Simulation summary

BaZnGa2Ge (Imm2); DFT (r2SCAN); bulk resistivity times mean free path along the axis where the product is largest: 45.0 ×10⁻¹⁶ Ω m²
YCo (R-3m); r2SCAN+rVV10; optical dielectric constant (real part, 633 nm): 2.7; ε_2 at 633 nm: 16
CaS2O3·6H2O (P-1); r2SCAN+rVV10; B/G ratio: 2.16; longitudinal wave speed c_L: 5.27 km s⁻¹; transverse sound velocity: 2.82 km s⁻¹; mean sound velocity v_m: 3.15 km s⁻¹; Debye temperature θ_D: 449 K; glass limit of κ_lat: 1.4 W/mK
PdPt5As (P4/mmm); DFT (r2SCAN); imaginary part of the interband dielectric function at 0.5 eV: 101; imaginary part of the interband dielectric function at 0.75 eV: 48; imaginary part of the interband dielectric function at 1 eV: 35; imaginary part of the interband dielectric function at 1.25 eV: 34; imaginary part of the interband dielectric function at 1.5 eV: 27; imaginary part of the interband dielectric function at 2 eV: 21
Y3ScP4 (P2/c); DFT (r2SCAN); mean Bader charge on yttrium atoms: 1.85 e; mean Bader charge on scandium atoms: 1.75 e; mean Bader charge on phosphorus atoms: -1.82 e
ScRh4CuAl2 (P4/mmm); DFT (r2SCAN); electric field gradient V_zz at Sc: -0.07 ×10²¹ V/m²; (V_xx − V_yy)/V_zz at the Sc site: 0.00; unsigned quadrupole coupling constant (QCC) of Sc: 0.390 MHz; highest Sc NQR frequency: 0.084 MHz; electric field gradient V_zz at Rh: -3.37 ×10²¹ V/m²; (V_xx − V_yy)/V_zz at the Rh site: 0.42
AlSBr (C2/m); r2SCAN with spin–orbit coupling; valence-band spin splitting Δ_v: 0.00 meV; α (VB spin splitting): 0.00 eV Å; conduction-band spin splitting: 0.00 meV; conduction-band spin-splitting constant α: 0.00 eV Å
CrPaGe2O8 (I-4m2); r2SCAN+U; energy above the ground-state hull: 216 meV atom⁻¹; theoretical density: 6.34 g/cm3; DFT+SOC formation energy: -2.403 eV/atom
Ca3Sm2PuN6 (C2/m); DFT (r2SCAN); heat of formation: -1.41 eV/atom
La2YInO (P4/mmm); r2SCAN+rVV10; La 5d partial density of states at the Fermi level per eV per La atom: 0.87; La 4f partial density of states at the Fermi level per eV per La atom: 0.11; Y 4d partial density of states at the Fermi level per eV per Y atom: 0.77; In 5s partial density of states at the Fermi level per eV per In atom: 0.007; In 5p partial density of states at the Fermi level per eV per In atom: 0.18; O 2p partial density of states at the Fermi level per eV per O atom: 0.069
K3Ce2TiSe6 (C2/m); r2SCAN+rVV10; m_e*: 2.40 m0
C13H14OS (P-1); r2SCAN+rVV10; hole effective mass at 16° from the normal to the ac plane: 9.2 m0; m*_h (4° off [10−1]): 9.9 m0; m*_h (8° off [111]): 42 m0
C2H2F3KO4S (P21/c); r2SCAN+rVV10; electric field gradient V_zz at K: -1.41 ×10²¹ V/m²; (V_xx − V_yy)/V_zz at the K site: 0.73; unsigned quadrupole coupling constant (QCC) of K: 2.06 MHz; highest K NQR frequency: 1.12 MHz; electric field gradient V_zz at S: 6.30 ×10²¹ V/m²; (V_xx − V_yy)/V_zz at the S site: 0.13
CoNiAl2 (P4/mmm); DFT (r2SCAN); V/N: 11.7 Å3/atom
Sr3Ir4Si4 (Immm); DFT (r2SCAN); imaginary part of the interband dielectric function at 3 eV: 9.7; imaginary part of the interband dielectric function at 5 eV: 5.3
NbMnRuIr (F-43m); DFT (r2SCAN); bare plasma frequency ω_pl: 3.19 eV; rms electron group velocity at E_F: 6.30 ×10⁵ m/s; bulk resistivity × electron mean free path: 32.1 ×10⁻¹⁶ Ω m²; transport spin polarization P_t: -7 %